Computed values

Q: What does r²SCAN+rVV10//rev-vdW-DF2 give for the reaction Ti(N(CH3)2)3Cp(g) + 4 Al(CH3)3(g) + 9/2 H2(g) → Al3Ti(s) + AlCp(g) + 3 CH3NCH2(g) + 12 CH4(g) (remark: this method missed its lab check, putting depositions too far uphill)?
A: The ΔE<sub>elec</sub> of reaction is -2.93 eV, the Gibbs reaction energy at 200 °C, all gases at 1 bar each is -5.67 eV, the Gibbs reaction energy at 300 °C, all gases at 1 bar each is -6.33 eV and the Gibbs reaction energy at 400 °C, all gases at 1 bar each is -6.95 eV.

Task: estimate the transition-state theory on r²SCAN+rVV10 result for the reaction [C2H2N3]* + Ru(EtCp)2 → EtCp* + [C2H2N3]Ru(EtCp) (Ru(EtCp)2 = bis(ethylcyclopentadienyl)ruthenium) at a full inhibitor layer of 1,2,4-triazole (bound by triazole + OH* → C2H2N3* + H2O; 3.4 per nm²) on amorphous SiO2 with 4.1 OH per nm² (1.45 nm² cell, gas at 10 Pa) (remark: not checked against measurements; one patch of a glass that a learned potential made; the by-product is still bonded; the slab has a lower form; with estimated vibrations).
Answer: k<sub>B</sub> T² d ln k<sub>des</sub>/dT for the gaseous product at 250 °C 1.12 eV, base-10 logarithm of the Arrhenius A factor for release of the gaseous product from the surface, in s⁻¹, at 250 °C 19.2 and log10 of the first-order rate constant for desorption of the gaseous product in s⁻¹ at 250 °C 8.4

Task: estimate the r²SCAN on HSE06 geometries result for substitutional Ni (Ni<sub>Si</sub>) in silicon (Si) (charge +1, spin 1/2, about C3v symmetry, nucleus: Si with 4 Si at 2.35 to 2.37 Å, 3.92 Å from the atom with the most spin, mean of 3 alike) (remark: sensitive to the k-mesh).
Answer: net unpaired spin inside the atomic Voronoi polyhedron 0.034 electrons

Task: estimate the B2GP-PLYP-D3(BJ)//ωB97X-D3(BJ) result for the gas-phase ion-pair formation e⁻ + InCl3(NMe3) → InCl2(NMe3)⁺ + Cl⁻ + e⁻ (remark: not checked against measurements).
Answer: thermochemical threshold E<sub>th</sub>(0 K) 7.23 eV